Simulation summary

trigonal NbTa2W3 [P-3m1] by rev-vdW-DF2 (remark: doubtful: it includes the strain energy of another functional's geometry) -> ΔHf -0.1 eV/atom
rhombohedral SrCu2Ag3 [R3m] by DFT (PBEsol) -> ΔHf 0.0 eV/atom
rhombohedral Cr2Se3 [R-3c] by DFT (LDA) (remark: doubtful: it includes the strain energy of another functional's geometry) -> ΔHf -0.3 eV/atom [observed: Cr2Se3 (γ): formation enthalpy -246.7 kJ/mol (298 K)]
HfZrGe2Sb2 [Imma] by AM05 (remark: doubtful: it includes the strain energy of another functional's geometry) -> ΔHf -0.6 eV/atom
monoclinic InAl2Se3 [C2/m] by rVV10 -> ΔHf -0.6 eV/atom
tetragonal LaY2ZrO [P4/mmm] by hybrid DFT (HSE06) (remark: doubtful: it includes the strain energy of another functional's geometry) -> ΔHf -1.1 eV/atom
cubic Ba2IrZnO6 [Fm-3m] by MACE-MPA-0 (machine-learned potential) (remark: not the ground state) -> ΔHf -1.9 eV/atom
rhombohedral CdHgZn2S4 [R3m] by DFT (r2SCAN) -> ΔHf -0.7 eV/atom
Al3NiPt4 [I4/mmm] by PET-OMat-S (machine-learned potential) -> ΔHf -0.8 eV/atom
InGa4Sb5 [I-4] by PET-OMAD-S (machine-learned potential) -> ΔHf -0.1 eV/atom
tetragonal YPt2Ag [I4/mmm] by DFT (PBEsol) -> ΔHf -0.8 eV/atom
YCoSi [P4/nmm] by PET-OMat-S (machine-learned potential) -> ΔHf -0.8 eV/atom
orthorhombic SnPb3STeSe2 [Pmm2] by PET-OMat-S (machine-learned potential) -> ΔHf -0.5 eV/atom
cubic PdIn2 [Fm-3m] by DFT (PBEsol) -> ΔHf -0.4 eV/atom
tetragonal KZn2AlO4 [I-42m] by DFT (r2SCAN) -> ΔHf -2.1 eV/atom
tetragonal CaYS2 [P4/mmm] by vdW-DF3-opt2 -> ΔHf -2.3 eV/atom